| Formula | Symmetry | System | Method | Remark | Energy of formation [eV] |
|---|---|---|---|---|---|
| Al3NP2 | P3m1 | neutral missing P atom (site 1 of 4), 48-atom host supercell, chemical potentials taken from the elemental phases | TM | doubtful: it includes the strain energy of another functional's geometry | 2.79 |
| ordered MoSe1.25Te0.75 | Pm | neutral Se-on-Mo antisite defect (site 3 of 4), 24-atom host supercell, chemical potentials taken from the elemental phases | HSE06 | doubtful: it includes the strain energy of another functional's geometry | 4.75 |
| Mg3Pt12Bi | P4/mmm | neutral Pt vacancy (site 1 of 5), 32-atom cell, from the pure elements | r2SCAN+D3(BJ)+SOC | doubtful: it includes the strain energy of another functional's geometry | 2.30 |
| Au3Nb13 | Amm2 | neutral Au-on-Nb antisite defect (site 2 of 7), supercell of 32 atoms, under niobium-rich conditions | r²SCAN | - | 0.32 |
| BaCaGa2Si2 | P63/mmc | neutral Si vacancy, 36-atom cell, from the pure elements | LDA | doubtful: it includes the strain energy of another functional's geometry | 1.72 |
| Nb2RuSi2 | C2/m | neutral Si vacancy, 30-atom cell, from the pure elements | r²SCAN | - | 3.70 |
| In3Ga2N5 | Cm | neutral N interstitial, 30-atom cell, from the pure elements | GGA-PBEsol | - | 2.90 |
| SnSi11 | C222 | neutral interstitial Li, supercell of 48 atoms, under silicon-rich conditions | PET-OMat-S (machine-learned potential) | - | 0.03 |
| SnSr4P | P4/mmm | neutral missing P atom, 24-atom host supercell, chemical potentials taken from the elemental phases | TM | doubtful: it includes the strain energy of another functional's geometry | 3.51 |
| Al3Ga2In3As8 | Cm | neutral Ga-on-In antisite defect (site 3 of 3), 48-atom host supercell, chemical potentials taken from the elemental phases | PET-OMAD-S (machine-learned potential) | - | -0.35 |
| NiAl7 | Fm-3m | neutral Al vacancy (next to 12 Al), 64-atom cell, Al-rich | r²SCAN | - | 0.62 |
| LaCa3Sr2Te6 | C2/m | neutral missing Te atom (next to 3 Ca and 3 Sr), 36-atom host supercell, chemical potentials taken from the elemental phases | WC | doubtful: it includes the strain energy of another functional's geometry | 4.55 |
| RbAgSiF6 | P312 | neutral Si interstitial, 27-atom cell, from the pure elements | r²SCAN | - | 3.55 |
| Al4CuNiCo2 | Amm2 | neutral missing Al atom (site 1 of 2), 32-atom host supercell, chemical potentials taken from the elemental phases | r²SCAN | - | 1.62 |
| Al2NbTi5C4 | P3m1 | neutral missing Al atom (next to 6 Al and 6 Ti), 48-atom host supercell, chemical potentials taken from the elemental phases | PET-OMAD-S (machine-learned potential) | - | 2.55 |
| TiTa2Si3C6 | P3m1 | neutral Si-on-Ta antisite defect (site 2 of 2), 36-atom host supercell, chemical potentials taken from the elemental phases | PET-OMat-S (machine-learned potential) | - | -0.06 |
| V3C | Pmmn | neutral missing vanadium atom (15-fold site), supercell of 32 atoms, under carbon-rich conditions | HSE06 | doubtful: it includes the strain energy of another functional's geometry | 3.46 |
| Pb8S4Se3Te | P-1 | neutral Te-on-Pb antisite defect (site 1 of 4), 32-atom host supercell, chemical potentials taken from the elemental phases | rSCAN | doubtful: it includes the strain energy of another functional's geometry | 2.29 |
| CoHf3 | Cmcm | neutral missing Hf atom (15-fold site), supercell of 24 atoms, under cobalt-rich conditions | MACE-MPA-0 (machine-learned potential) | - | 2.66 |
| Cu3Ag4 | R-3m | neutral missing Ag atom (next to 12 Ag), supercell of 28 atoms, under copper-rich conditions | r2SCAN+SOC | doubtful: it includes the strain energy of another functional's geometry | 0.72 |
| GaAl5P3As3 | Pm | neutral Ga-on-Al antisite (site 2 of 5), 24-atom cell, from the pure elements | LDA | doubtful: it includes the strain energy of another functional's geometry | 0.36 |
| PtNb6Ge | Pm-3 | neutral missing Pt atom, 32-atom host supercell, chemical potentials taken from the elemental phases | r²SCAN | - | 4.64 |
| GaIn3N2As2 | Cmm2 | neutral As-on-N antisite defect, 32-atom host supercell, chemical potentials taken from the elemental phases | HSE06 | doubtful: it includes the strain energy of another functional's geometry | -1.43 |
| Al2GaIn2N5 | I-4m2 | neutral Al-on-In antisite defect, 50-atom host supercell, chemical potentials taken from the elemental phases | BEEF-vdW | doubtful: it includes the strain energy of another functional's geometry | -3.50 |
| Al2In2N3P | Pm | neutral P self-interstitial, 32-atom host supercell, chemical potentials taken from the elemental phases | HSE06 | doubtful: it includes the strain energy of another functional's geometry | 2.82 |
| Mg14NiSn | P-6m2 | neutral Mg vacancy (next to 10 Mg and 2 Ni), 32-atom cell, from the pure elements | PET-OMat-S (machine-learned potential) | - | 0.49 |
| Al6GaYN8 | P-42m | neutral Ga-on-Al antisite defect (site 1 of 3), 32-atom host supercell, chemical potentials taken from the elemental phases | r2SCAN+D3(BJ)-ATM | doubtful: it includes the strain energy of another functional's geometry | 1.84 |
| Fe2Cu2Sr3As4 | P-3m1 | neutral Fe-on-Cu antisite defect, 33-atom host supercell, chemical potentials taken from the elemental phases | MACE-MPA-0 (machine-learned potential) | - | 1.22 |
| Ta2RuSi2 | C2/m | neutral Ta vacancy, 30-atom cell, from the pure elements | optB86b-vdW | doubtful: it includes the strain energy of another functional's geometry | 2.61 |
| Ni2LaMgSi2 | P-3m1 | neutral missing La atom, 24-atom host supercell, chemical potentials taken from the elemental phases | SevenNet-0 (machine-learned potential) | - | 3.27 |
| MgZn2SeTe2 | P3m1 | neutral H interstitial, 24-atom cell, from the pure elements | optPBE-vdW | doubtful: it includes the strain energy of another functional's geometry | 1.57 |
| ZnCu3Te4 | P-43m | neutral interstitial O, 32-atom host supercell, chemical potentials taken from the elemental phases | r2SCAN+D4 | doubtful | -0.63 |